Calculated properties

Q: What does r2SCAN+D3 give for wolframite-type magnesium tungstate?
A: The highest Γ-point phonon frequency including LO-TO splitting is 929 cm⁻¹.

Q: What does DFT (PBEsol) give for T′-phase neodymium cuprate (remark: the same as without the splitting, since it is a metal in PBEsol)?
A: The highest Γ-point phonon frequency including LO-TO splitting is 513 cm⁻¹.

Task: estimate the HSEsol result for marshite (copper(I) iodide).
Answer: highest Γ-point phonon frequency including LO-TO splitting 152 cm⁻¹ and νLO(Γ) 152 cm⁻¹
When it is measured, the zone-centre LO phonon is 18.7 meV (zincblende, 4 K).

Task: estimate the r2SCAN, harmonic result for cadmium silicon phosphide chalcopyrite.
Answer: highest Γ-point phonon frequency including LO-TO splitting 503 cm⁻¹

Task: estimate the RPBE result for powellite (calcium molybdate).
Answer: highest Γ-point phonon frequency including LO-TO splitting 871 cm⁻¹

Task: estimate the r2SCAN+D4 result for α-germanium.
Answer: highest Γ-point phonon frequency including LO-TO splitting 300 cm⁻¹
As measured, it has a zone-centre LO phonon of 301 cm⁻¹ (diamond, 298 K).

Q: What does DFT (PBEsol) give for rock salt rubidium chloride (space group Fm-3m, #225)?
A: The highest Γ-point phonon frequency including LO-TO splitting is 169 cm⁻¹ and the νLO(Γ) is 169 cm⁻¹.
In experiments on RbCl (Fm-3m), the zone-centre LO phonon is 173 cm⁻¹ (infrared reflectivity oscillator fit).

Task: estimate the SCAN result for Nb2CAs MAX phase (space group P63/mmc) (remark: the same as without the splitting, since it is a metal in SCAN).
Answer: highest Γ-point phonon frequency including LO-TO splitting 605 cm⁻¹

Task: estimate the PBE+D3 result for β-cesium sulfate.
Answer: highest Γ-point phonon frequency including LO-TO splitting 1108 cm⁻¹

Q: What does optB86b-vdW give for AlTi4N3 (space group P6_3/mmc, #194) (remark: the same as without the splitting, since it is a metal in optB86b-vdW)?
A: The highest Γ-point phonon frequency including LO-TO splitting is 613 cm⁻¹.

Q: What does vdW-DF2 give for stannite CZTSe (remark: the same as without the splitting, since it is a metal in vdW-DF2)?
A: The highest Γ-point phonon frequency including LO-TO splitting is 191 cm⁻¹.

Task: estimate the DFT (PBE) result for perovskite rubidium cobalt fluoride.
Answer: highest Γ-point phonon frequency including LO-TO splitting 412 cm⁻¹